Compound & Symmetry & Method & Shear elastic modulus [GPa] & Modulus of elasticity [GPa] \\
\hline
BeZnMgTe₃ & Cc, No. 9 & r2SCAN+rVV10 & 23 & 61 \\
TlHg₂Ca₄KC₁₆ & P3m1, No. 156 & r2SCAN+rVV10 & 52 & 125 \\
Be₄MgTeSe₄ & Cc, No. 9 & r2SCAN+rVV10 & 39 & 100 \\
ordered AlSb₀.₅As₀.₅ & P6₃mc, No. 186 & r2SCAN+rVV10 & 37 & 93 \\
Ru₄YBaAs₄ & P4/mmm, No. 123 & DFT (r2SCAN) & 57 & 144 \\
InPt₄ & P4/mmm, No. 123 & DFT (r2SCAN) & 63 & 173 \\
PrSiC₆ & P6/mmm, No. 191 & r2SCAN+rVV10 & 72 & 185 \\
In₂La₅K₂Te₆ & P-3m1, No. 164 & r2SCAN+rVV10 & 23 & 57 \\
Ga₂BeSiN₄ & I-4, No. 82 & DFT (PBEsol) & 135 & 333 \\
CdNi₃B₂ & C2/m, No. 12 & DFT (r2SCAN) & 71 & 188 \\
HgFe₂Mn & P4/nmm, No. 129 & DFT (r2SCAN) & 20 & 55 \\
A15 Ta₃Ge & - & DFT (PBEsol) & 68 & 183 \\
Zr3C2As2 & R-3m & DFT (PBEsol) & 113 & 277 \\
FeVO4 & P-43m & DFT (r2SCAN) & 45 & 125 \\
Mn₁₄CuS₁₄At & I-4, No. 82 & r2SCAN+U & 17 & 47 \\
Zr₂ScAs₃ & P4/nmm, No. 129 & DFT (r2SCAN) & 67 & 167 \\